First-principles data

Q: What does r²SCAN+rVV10 give for CaMgBi (P4/nmm)?
A: The average volume per atom is 28.4 Å^3/atom.

Task: estimate the r²SCAN+rVV10 result for K2HfBr6 (P21/c).
Answer: self-trapped hole level depth 2.31 eV, EST (hole) 0.82 eV and hole polaron migration barrier 0.325 eV

Q: What does GW (G0W0 from r²SCAN) give for Ga2GeTe (I-42d) (start: r²SCAN)?
A: The theoretical energy band gap is 0.98 eV.

Q: What does r2SCAN meta-GGA give for NbHf3O (Pm-3m)?
A: The E_form is -1.11 eV per atom.

Q: What does r2SCAN meta-GGA give for La4S3I (P63/mmc)?
A: The E_surf for the lowest-energy termination of the most easily formed face is 0.01 J m⁻² and the WF of the most easily formed facet in its most stable termination is 3.95 eV.

Q: What does r2SCAN meta-GGA give for VSi (Pnma)?
A: The ρ_calc is 4.96 g/cm³, the cohesive energy of the solid is 5.12 eV per atom and the density of states at the Fermi level is 0.139 per eV per atom.

Task: estimate the r²SCAN+U+rVV10 result for Mn7Sb10O18Cl8 (P-1).
Answer: layer exfoliation energy 18.8 meV/Å^2

Task: estimate the r²SCAN+U result for CoYB5O10 (P21/c) (remark: the magnetic order is undecided).
Answer: net magnetization 0.18 Bohr magnetons per atom